First-principles data

compound; space group; theory; remark; heat of formation [eV atom⁻¹]
In3B2As5; Imm2; BEEF-vdW; -; 0.09
Fr2NaInF6; Fm-3m; PET-MAD-S 1.6 (machine-learned potential); -; -3.00
Cu3TaSe2Te2; Cmm2; PBEsol; -; -0.35
nickel diarsenide (NiAs2); C2/c; LDA; -; -0.15
SnGe3Si6; I-4m2; optB88-vdW; -; 0.08
WTi2Al; P4_2/mmc; r²SCAN; -; -0.15
Hf2MnRh; P4/mmm; r²SCAN; -; -0.58
SrMgS2O8; P-3m1; r²SCAN; -; -2.27
ZrIrCoAl; F-43m; PET-OMat-S (machine-learned potential); -; -0.74
Rb3NaAuICl2; Pm; r2SCAN+D3(BJ)-ATM; -; -1.59
KNaTl2I4; P2/m; MACE-MPA-0 (machine-learned potential); -; -1.15
AuPd2Sn2Sb; R-3m; r2SCAN+SOC; -; -0.19
Ti3Zr; P-6m2; r²SCAN; -; 0.06
HfZrSe3Te; P3m1; rVV10; -; -1.16
NaTaAs2; I-42d; r²SCAN; -; -0.24
Lu2AlSi2; Immm; r²SCAN; -; -0.74
CoCu2SiSe4; I-42m; PBEsol; not the ground state; -0.20
ScTiNi2; P4/mmm; PET-OMat-S (machine-learned potential); -; -0.44
Na2YSbO4; P2/m; HSE06; -; -2.01
VTa4TiC6; P-3m1; r²SCAN; -; -0.77
Mo2CuRh; Pmm2; RPA@r2SCAN; doubtful: it includes the strain energy of another functional's geometry; 0.03
ScRuGa; Cmcm; r2SCAN+SOC; -; -0.61
Zn2Mg2SeTe3; R3m; HSE06; -; -0.90
V4Rh; I4/m; HSE06; -; -0.37
MgCdGe2P4; I-4; LDA; -; -0.21
Si3As4; Fd-3m; r²SCAN; -; 0.14
Ga3InAs2Sb2; Pmm2; r²SCAN; -; -0.29
Sr3BeN2O; P4/mmm; rSCAN; -; -1.58
K2RhO2F; P-3m1; PBEsol; -; -1.61
CdZn2HgSe3Te; Cm; MS-B86bl; doubtful: it includes the strain energy of another functional's geometry; -0.43
Ga2STe2; Imm2; r²SCAN; -; -0.53
TiPdIn; Cmcm; PBEsol; -; -0.45